First-principles data

| Crystal | observed | Functional | Theoretical largest energy gap near the Fermi level [eV] | Theoretical HOMO-LUMO energy gap ΔEHL [eV] |
|---|---|---|---|---|
| β-BeO | BeO (P63mc): band gap = 10.6 eV | DD-RSH-CAM | 11.61 | 11.61 |